Computed values

orthorhombic LiGaSe₂
functional: r2SCAN shifted to the HSE06 gap
E_onset (direct absorption, α = 1/μm): 3.28 eV
calculated absorption onset energy minus bandgap: 0.08 eV
E_onset (direct absorption, α = 10/μm): 3.80 eV
absorption coefficient at 589 nm from direct transitions: 0.00 per μm
ideal solar cell efficiency for a 0.5 μm thick absorber with direct absorption only: 2.4 %

C₆H₄O₂NBr (P1̄, #2)
functional: hybrid DFT (HSE06)
calculated min. direct gap: 3.42 eV
calculated electronic band gap Eg with SOC included: 3.31 eV

SnBiAs (C2/m, #12)
functional: r2SCAN+rVV10
Sn 5s partial density of states at the Fermi level per eV per Sn atom: 0.13
Sn 5p partial density of states at the Fermi level per eV per Sn atom: 0.22
Bi 6s partial density of states at the Fermi level per eV per Bi atom: 0.037
Bi 6p partial density of states at the Fermi level per eV per Bi atom: 0.49
As 4s partial density of states at the Fermi level per eV per As atom: 0.035
As 4p partial density of states at the Fermi level per eV per As atom: 0.48

NaGdTe₄ (P4/nbm, #125)
functional: r2SCAN+rVV10
E_above_hull: 17 meV per atom
cohesive energy (E_coh): 3.59 eV/atom
density: 6.22 g cm⁻³
formation energy per atom including spin-orbit coupling: -1.013 eV/atom

C20H16Br2CuN8O8 (P-1)
functional: r2SCAN+rVV10
mean atomic volume: 10.2 Å³/atom

K₃OsN₃ (Cmcm, #63)
functional: r2SCAN with spin–orbit coupling
Eg (r2SCAN+SOC): 2.47 eV

YScAg₄ (Cmmm, #65)
functional: DFT (r2SCAN)
ΔHf: -0.29 eV/atom

Ba₄GaON₃ (Pbca, #61)
functional: DFT (r2SCAN)
ΔE(VB1–VB2): 0.00 eV

AcFeIrO₆ (P312, #149)
functional: r2SCAN+U
me* in the ab plane: 0.75 mₑ

Ba7Te5Se (Cmcm)
functional: r2SCAN+rVV10
ΔHf: -1.90 eV/atom

V2NiSi (P4/mmm)
functional: DFT (r2SCAN)
real part of the dielectric constant at a wavelength of 633 nm: -3.0
ε2 at 633 nm: 23

Sr₃BiMn₂Ti₂O₁₂ (C2/m, #12)
functional: r2SCAN+U
stiffness matrix element C46: -6.2 GPa

C₁₇H₁₁IN₆ (Cc, #9)
functional: r2SCAN+rVV10
ΔHf: 0.12 eV/atom

K₃AgCu₂Cl₈ (P3̄m1, #164)
functional: r2SCAN+rVV10
total magnetic moment per atom: 0.00 μB/atom

Zr3Ir2CuGa2Al (Amm2)
functional: DFT (r2SCAN)
bulk modulus B0: 162 GPa

Sr₂CoPtO₆ (P1̄, #2)
functional: r2SCAN+U
total magnetic moment per atom: 0.50 μB/atom

Na2Sr3PuO6 (C2/m)
functional: r2SCAN shifted to the HSE06 gap
n∞: 1.81
electronic contribution to the dielectric constant: 3.29
index of refraction at 589 nm: 1.84
long-wavelength Δn: 0.057
birefringence Δn at 589 nm: 0.065
Abbe number Vd: 39

RbAg2AuS2 (C2/m)
functional: r2SCAN+rVV10
stiffness matrix element C11: 37.7 GPa
stiffness matrix element C12: 20.7 GPa
stiffness matrix element C13: 15.4 GPa
stiffness matrix element C22: 48.3 GPa
stiffness matrix element C23: 14.0 GPa
stiffness matrix element C33: 15.5 GPa

TlLuNb₆Cl₁₈ (R3, #146)
functional: DFT (r2SCAN)
EFG Vzz (Tl): -2.11 ×10²¹ V/m²
electric field gradient asymmetry η at the thallium nucleus: 0.00
EFG Vzz (Lu): -1.21 ×10²¹ V/m²
electric field gradient asymmetry η at the lutetium nucleus: 0.00
magnitude of the Lu quadrupole coupling constant: 102 MHz
Lu NQR frequency ν_NQR (highest line): 21.9 MHz

MoSeCl₃ (C2/c, #15)
functional: r2SCAN+U+rVV10
G: 8.6 GPa
tensile modulus: 22.2 GPa
Poisson's ratio: 0.29
density: 3.78 g cm⁻³
bulk modulus of elasticity: 16.7 GPa
universal anisotropy index A^U: 3.5

SrBeGeO₄ (I4̄, #82)
functional: r2SCAN shifted to the HSE06 gap
real part of the refractive index at 589 nm with the electric field perpendicular to c: 1.70
refractive index at 589 nm for light polarized along c: 1.69

KYTiO₄ (Pbcm, #57)
functional: DFT (r2SCAN)
n(K 3p) per atom summed over filled states: 6.0
K 3p-band center vs. VBM (occupied states): -11.83 eV
n(Y 4d) per atom summed over filled states: 1.2
Y 4d-band center vs. VBM (occupied states): -2.16 eV
n(Ti 3d) per atom summed over filled states: 2.0
Ti 3d-band center vs. VBM (occupied states): -2.89 eV

Ge₂As₂Te₅ (P3̄m1, #164)
functional: r2SCAN+rVV10
conduction-band density-of-states effective mass: 0.36 mₑ
electron effective density of states (Nc) at 300 K: 5.3e+18 cm⁻³
energy difference between the first and second conduction bands: 0.06 eV
effective hole mass: 0.20 mₑ
effective hole mass for density of states calculations: 0.76 mₑ
valence band effective density of states Nv at 300 K: 1.6e+19 cm⁻³

PdAl₂ (Pnma, #62)
functional: DFT (r2SCAN)
EFG Vzz (Pd): 5.27 ×10²¹ V/m²
electric field gradient asymmetry η at the palladium nucleus: 0.43
magnitude of the Pd quadrupole coupling constant: 84.1 MHz
Pd NQR frequency ν_NQR (highest line): 24.4 MHz